Simulation summary

Calculations on a freestanding Hf$_{0.5}$Zr$_{0.5}$O$_2$ membrane with (001) faces and 6 cation layers, derived from the polar oIII polymorph (Pca2_1) (c is the polar axis, cation planes alternate between Hf and Zr, top and bottom surfaces each gain 1 HCl per cell (26 Å²), face names follow the as-cut polarization) with r²SCAN+rVV10 (remark: not checked against measurements; the film left that phase as it relaxed, and what it became depends on the search) yield an avg. cation Bader charge, cation layer no. 1 from positive polar face of 2.60 e, an avg. cation Bader charge, cation layer no. 2 from positive polar face of 2.65 e, an avg. cation Bader charge, cation layer no. 3 from positive polar face of 2.66 e, an avg. cation Bader charge, cation layer no. 4 from positive polar face of 2.66 e, an avg. cation Bader charge, cation layer no. 5 from positive polar face of 2.65 e and an avg. cation Bader charge, cation layer no. 6 from positive polar face of 2.60 e.
Calculations on a t-HfO$_2$ (110) slab in vacuum (P42/nmc, 2 cation layers) (H$_2$O adsorbed on both surfaces at 2 per 26 Å² each, indexed to lattice parameters 3.6, 3.6 and 5.2 Å) with r²SCAN+rVV10 (remark: not checked against measurements) yield a layer-averaged cation Bader charge (cation layer 1 from the surface, mean of top and bottom) of 2.69 e.
Calculations on a free-standing (101) film of 2 cation layers cut from tetragonal (P42/nmc) ZrO2 (indexed on a 3.6 × 3.6 × 5.2 Å cell, with 4 × (O replaced by 2 F) on each face per 45 Å² cell) with r²SCAN+rVV10 (remark: not checked against measurements; the film left that phase as it relaxed, and what it became depends on the search; the phase may yet survive in DFT) yield a layer-averaged cation Bader charge (cation layer 1 from the surface, mean of top and bottom) of 2.77 e.
Calculations on free-standing TiO$_2$(001) (α-PbO$_2$-type parent phase, Pbcn, No. 60, thickness of 2 cation layers) (indexed with a = 4.5 Å, b = 5.5 Å, c = 4.9 Å, no adsorbates) with r²SCAN+rVV10 (remark: not checked against measurements; the film left that phase as it relaxed, and what it became depends on the search) yield a layer-averaged cation Bader charge (cation layer 1 from the surface, mean of top and bottom) of 2.28 e.